Simulation summary

Within B2GP-PLYP-D3(BJ)//ωB97X-D3(BJ), the gas-phase dissociative electron attachment e⁻ + (SiMe2OMe)2O → CH3OSi(CH3)2OSi(CH3)2OCH2⁻ (rearranged) + H (parent molecule: 1,3-dimethoxytetramethyldisiloxane) (remark: not checked against measurements) is found to have a thermodynamic threshold energy at 0 K of 2.62 eV. Ge-doped rutile TiO2 (1 Ge replacing Ti in 8 formula units) ((101) film coherently strained to MoO2, space group P1) was studied in r2SCAN+rVV10 (remark: not checked against measurements), where its ECN of Ge equals 5.5, its largest Ge displacement magnitude u_max from ideal positions equals 0.11 Å and its largest O displacement magnitude u_max from ideal positions equals 0.13 Å. polar orthorhombic ZrO2 (space group 29) with cation-site Sc at 6.25% and compensating O vacancies on 1.56% of the O sublattice ((001) thin film, in-plane biaxial strain -3%, one Zr30Sc2O63 quasirandom supercell, homogeneous ferroelectric switching with the path passing through the tetragonal polymorph) was studied in PBEsol (remark: not checked against measurements), where its energy barrier for polarization reversal equals 29.4 meV per formula unit, its relative energy of the reversed state (initial state = 0, dopants not redistributed) equals 5.1 meV per formula unit and its Psp (half the switching charge along c) equals 59.2 μC/cm². Within r2SCAN+rVV10//rev-vdW-DF2, the reaction Rh(acac)* + O* → Rh* + CH3C(O)2CHC(CH3)O* on Rh(211) (acac: acetylacetonate) (remark: this method puts whole depositions too far uphill; the slab's lower magnetic state isn't used) is found to have a reaction energy relative to isolated adsorbed species, without coadsorbate interactions of 0.66 eV. Br_Si in the topmost plane of tetragonal MoSi2(112) (Si termination) (Br displaced from the lattice site after relaxation) was studied in RPBE on rescaled rev-vdW-DF2 geometries (remark: the same calculation in rev-vdW-DF2 missed its lab check on pure metals; metastable, as the impurity lies lower away from the site), where its ΔE for host + HBr(g) → host with Br replacing one Si + ½ H2(g) + Si(s) equals 0.01 eV and its energy of segregation from the corresponding site 4.4 Å deep to this site (negative if favorable) equals -4.30 eV. Within LAK on r2SCAN geometries, a Ga atom (neighbours O at 1.82, 1.86 and 1.99 Å; nearest metal Zn at 3.02 Å; 1.7 Å from the defect) with the most spin in its sphere at an O vacancy (charge +1; the missing O was bonded to 1 Ga and 2 Zn; nearest metals Ga at 1.7 Å, Zn at 2.0 Å, Zn at 2.3 Å, Ga at 3.2 Å and Ga at 3.5 Å) in amorphous Ga-Zn-O with Ga:Zn = 1:2 (remark: not checked against measurements; a learned potential made the glass; the isotropic part lacks core polarization; this form is never the stable one in HSE06) is found to have an isotropic ⁶⁹Ga hyperfine interaction A_iso of 1834 MHz, a principal value of A(⁶⁹Ga) with the smallest magnitude of 1770 MHz, a ⁶⁹Ga hyperfine principal value (intermediate in magnitude) of 1773 MHz and a largest-magnitude principal value of the ⁶⁹Ga hyperfine tensor of 1960 MHz. Within HSE06 on r2SCAN geometries, an O atom (neighbours Ga at 1.84 Å (which has 4 O), Ga at 2.05 Å (5 O), Zn at 2.07 Å (5 O), In at 2.30 Å (4 O); 2.94 Å from the defect) at interstitial H (charge -1; as H on metal; nearest metals In at 1.7 Å, Ga at 2.9 Å, In at 3.0 Å, In at 3.4 Å and In at 3.4 Å) in amorphous In-Ga-Zn-O (In:Ga:Zn = 3:1:2) (remark: such values missed their lab check; a learned potential made the glass; usually not the lowest form at this charge) is found to have a ¹⁷O QCC (C_Q) of -3.32 MHz and an asymmetry ηQ of the quadrupole coupling tensor of 0.61. SiH3(NMe2) adsorbed on hydroxylated anatase TiO2(001), with 4.7 terminal OH per nm² (undissociated, 0.78 molecules/nm²) was studied in RPA+rSE@PBEsol//r2SCAN+rVV10 (remark: not checked against measurements; the real surface's reconstruction is left out), where its binding energy to the surface (negative if bound) equals -1.40 eV. An O atom (bonded to 2 Si at 1.63 to 1.67 Å with an angle of 127°; 3.3 Å from the defect's centre; 0.9 Å into the amorphous SiO2 from the interface) at a Si dangling bond (backed by three Si, a centre of the Pb family) (charge 0; spin moment 1 μB; 0.9 Å into the Si from the interface) in a stack of SiO2 on Si(110) was studied in HSE06 ΔSCF (remark: atoms' shifts narrowly missed their lab check; one small model of the interface; the mean of any spin-split line), where its oxygen 1s binding energy minus its average over the interior of the amorphous SiO2 lacking the defect equals -1.01 eV. An In atom (bonded to 5 O at 2.09 to 2.23 Å) (the higher in coupling of 2 such) in amorphous In-Ga-Zn-O (In:Ga:Zn = 2:2:1) (defect-free, melt-quenched sample 5) was studied in r2SCAN with semicore states (remark: such values missed their lab check, which had only other elements; a learned potential made the glass), where its ¹¹⁵In C_Q equals 308 MHz. Within ωB97M-V//ωB97X-D3(BJ), the gas-phase dissociative ionization e⁻ + Nb(SH)4 → Nb(SH)3 + SH⁺ + 2 e⁻ (remark: not checked against measurements) is found to have a thermodynamic threshold energy at 0 K of 13.78 eV. the gas-phase ligand exchange Ru(C2H5)Cp(CO)2 + SiH2Cl2 → RuCpCl(CO)2 + SiH2ClCH2CH3 was studied in PW6B95-D3(BJ)//ωB97X-D3(BJ) (remark: not checked against measurements; part of the path wasn't followed, so the barrier may be higher), where its enthalpic barrier at 298 K from infinitely separated reactants along the singlet reaction path equals 119.0 kJ/mol. a single S_Mo defect on a site 4.0 Å under the stepped (321) surface of Mo was studied in RPBE on rescaled rev-vdW-DF2 geometries (remark: the same calculation in rev-vdW-DF2 missed its lab check on pure metals), where its formation energy of substitutional S on the Mo site relative to H2S(g) − H2(g) and Mo(s) equals 1.84 eV. Pd vacancy in Pd2Al3 in P-3m1 was studied in RPBE (remark: the same calculation in r2SCAN missed its lab check on diffusion in compounds), where its migration barrier perpendicular to the c axis equals 1.79 eV and its activation enthalpy of diffusion perpendicular to c, ΔHf + ΔHm, at stoichiometry and 300 °C equals 2.70 eV. Within ωB97M-V/C-PCM//B3LYP-D4, the solution-phase reaction H3PO4 + Si(OH)2(OSiH3)2 → H2O + Si(OH)(OSiH3)2(OP(O)(OH)2) with water as the solvent (undissociated species, c = 1 mol/L, pure H2O as implicit solvent only) (remark: checked against only a few measurements) is found to have a ΔrG(25 °C) of 8.0 kJ/mol. an isolated neutral La–La atom pair (putative electronic ground state) was studied in scalar-relativistic r2SCAN, where its highest occupied molecular orbital energy at a separation of 2.4 Å equals -2.61 eV and its highest occupied molecular orbital energy at a separation of 2.6 Å equals -2.55 eV. An Y_W center in 2H-WS2 in P63/mmc, #194 was studied in r2SCAN+rVV10, where its Bader charge of the Y atom in charge state -2 equals 1.70 e and its Bader charge of the Y atom in charge state -3 equals 1.67 e. Within B3LYP-D4/C-PCM, the third transition state in the aqueous cleavage of the Ga-O bond of Ga(OH)2(H2O)-OSn(OH)3 (a cluster model of an oxide of In, Ga, Zn or Sn, such as IGZO or ITO) by oxalic acid (3 further explicit waters, etchant at 1 mol/L, a path on which the metal first binds the new group; at this point: Ga-O breaks) is found to have an interatomic distance r(Ga-O) for the bond to the departing group of 2.620 Å and an abs(ν_imag) of 89 cm^-1. Within PBEsol on HSE06 geometries, Sb on Si's site next to interstitial C in diamond cubic Si in Fd-3m (charge 0, spin 1/2, about Cs symmetry, nucleus: Si with 1 C at 1.77 Å, 2 Si at 2.31 Å and 1 Sb at 2.67 Å, 2.74 Å from the atom with the most spin) is found to have a Voronoi atomic spin population ρ of 0.017 electrons. The reaction HCl(g) → HCl(surface, split or whole) on hydroxylated (0001) face of hexagonal-phase La2O3 in a rearranged configuration with OH, after adsorbing 1.7 molecules of HCl per square nanometer (A = 1.20 nm² per surface cell) was studied in RPBE//r2SCAN+rVV10 (remark: not checked against measurements; a rebuilt layer, which a real surface needn't reach), where its mean ΔE_rxn from zero up to this coverage equals -1.63 eV and its mean reaction energy between 0.8 nm⁻² and this coverage equals -1.54 eV. the gas-phase ion-pair formation e⁻ + Mo(cod)(CO)3 → Mo(CO)3⁻ + cod⁺ + e⁻ (cod: 1,5-cyclooctadiene) was studied in ωB97M-V//ωB97X-D3(BJ) (remark: not checked against measurements), where its thermodynamic threshold energy at 0 K equals 9.76 eV. Within LDA, polar orthorhombic ZrO2 (space group 29) with cation-site Er at 6.25% and compensating O vacancies on 1.56% of the O sublattice ((111) thin film under +2% biaxial strain, one quasirandom Zr30Er2O63 supercell) (remark: not checked against measurements) is found to have an a-axis length of 5.253 Å, a b lattice parameter of 5.071 Å and a unit-cell edge c of 5.091 Å. An F atom (in F5W; bonded to W; accepting 2 H bonds from N; one of 4 alike) of the adsorbed product of the step N-H* + WF6 → N-WF5* + HF on AlN(10-10) with one NH2 adsorbed at each top-layer Al site and one H at each top-layer N site (surface coverage 1.08 nm⁻²) was studied in PBEsol ΔSCF on r2SCAN+rVV10 geometries (remark: not checked against measurements; the product may have lower forms), where its F 1s binding energy shift relative to F bonded to W in gas-phase WF6 equals -4.66 eV. Within RPBE, the Σ3 (110)/(114) asymmetric tilt grain boundary about [1-10] in IrAl (CsCl structure) (remark: not checked against measurements) is found to have a W_sep of 2.77 J m⁻².